DFT results

cubic MgTiAu2 (#225) by r²SCAN -> shear modulus of elasticity 41 GPa, Young's modulus E 111 GPa
tetragonal TlAg4Se3(111) surface (#123) by r²SCAN -> E_vac − E_F 5.31 eV
cubic Al32O (#221), no spin by r²SCAN -> formation energy from the elements -0.06 eV/atom
orthorhombic yttrium tungstate, lithium interstitial by the study of a defect (r2SCAN, against HSE06's band edges) -> E_f(defect) at E_F = (E_V + E_C)/2 for the most favorable chemical potentials 0.27 eV, interstitial formation energy at mid-gap (elemental reference) -2.64 eV
ThCr2Si2-type SrPd2Sb2 by r²SCAN -> crystallographic density D_x 7.59 g/cc, energy relative to competing phases 12 meV per atom, energy of cohesion 3.83 eV/atom, DOS at the Fermi level 0.36 per eV per atom
IrZn15 (P-6m2), interstitial N by r²SCAN -> binding energy of a single interstitial N atom -1.44 eV, relaxation volume Ω_rel of an interstitial nitrogen atom 13.0 Å3, change in total magnetic moment of the cell on adding one N atom 0.00 μB
orthorhombic iridium disulfide (#62) by G₀W₀@r2SCAN (with r2SCAN's spin-orbit coupling added) -> calculated min. direct gap (G0W0, incl. SOC) 1.09 eV, calculated energy difference between the lowest direct and fundamental quasiparticle gaps (G₀W₀ including spin–orbit coupling) 0.10 eV
monoclinic Cu16Hg7Ge9S32 (#8), no spin by r2SCANh -> cell volume per atom 19.9 Å3/atom
tetragonal Pt5HgP (#123) by r²SCAN -> formation energy from the elements -0.25 eV/atom
Ba3Ho2O5Cl2 (I4/mmm) by the study of doping limits (r2SCAN, against HSE06's band edges) -> E_CBM − E_pin for n-type doping 0.69 eV, p-type Fermi-level pinning energy above the valence-band maximum 1.04 eV
Sr2LaBiO6 (P21/c) by HSE06 -> calculated band gap 3.53 eV
tetragonal ZrTi2Ga4(101) surface (#139) by r²SCAN -> ΔE_H* (r2SCAN) -0.55 eV, OH adsorption energy (r2SCAN) -1.292 eV, ΔE(H*) − ΔE(OH*) computed with r2SCAN 0.74 eV